Q: What does TASK give for interstitial O near the interface of Al2O3 on Ga-terminated GaAs(001) (2.4 Å into the GaAs from interface 2, the lower cation-terminated (001) face of GaAs against Al2O3, bonded to 1 As + 1 Ga at charge 0, bonded to 4 Ga at charge -2) (remark: one site in one model; shallow levels aren't counted; its depth differs with its charge)?
A: The stable charge state at the VBM of GaAs is 0.00 e and the most stable defect charge when the Fermi energy is at the bottom of the GaAs conduction band is -2 e.